According to DFT-PBEsol, Zn_Ag (9-fold site) in Ag5O6I (R-3c, No. 167) (1 in 10) has a ΔE_sub of -1.79 eV.
According to vdW-DF-C09, neutral P_Al in AlIn2P3 (P3m1, No. 156) (24-atom cell) has a calculated HOMO-LUMO energy gap ΔEHL of 0.000 eV.